DFT results

At the r2SCAN+rVV10 level, the ligand transfer F* + Hacac → acac* + HF, which hands acac to a top Si atom (originally bonded to 3 N and 1 F) on Si3N4(0001) (beta phase) with surface concentrations of 6.0 × 10¹⁴ F/cm² and 6.0 × 10¹⁴ NH/cm² (A = 1.50 nm² per surface cell) shows a QTAIM charge of the reacting Si atom in the transition state of 3.25 e, a QTAIM charge of the reacting F atom in the transition state of -0.80 e and a QTAIM charge of the reacting H atom in the transition state of 0.69 e. According to r2SCAN+rVV10, the ligand transfer F* + In(CH3)3 → CH3* + InF(CH3)2, which hands CH3 to a top Si atom (originally bonded to 3 O and 1 F) on non-crystalline SiO2 with 4.1 F atoms per square nanometre (A = 1.45 nm² per surface cell) (remark: one patch of a glass that a learned potential made; the surface is metastable, as it has a lower form) has a QTAIM charge of the reacting Si atom in the transition state of 3.31 e, a QTAIM charge of the reacting F atom in the transition state of -0.88 e, a QTAIM charge of the reacting In atom in the transition state of 1.34 e and a QTAIM charge of the reacting C atom in the transition state of -0.59 e. At the r2SCAN+rVV10 level, the reaction Al(CH3)3(g) + H* → Al(CH3)2* + CH4(g) (exchange with a surface group; the two bonds swap partners) at a surface Si atom on H-capped 4H-SiC(11-20) (lateral cell size 1.07 nm²) (remark: charges from the smooth valence density) shows a Bader atomic charge on the reacting Si centre at the saddle point of 1.95 e, a Bader atomic charge on the reacting H centre at the saddle point of -0.25 e, a Bader atomic charge on the reacting Al centre at the saddle point of 2.23 e and a Bader atomic charge on the reacting C centre at the saddle point of -0.54 e.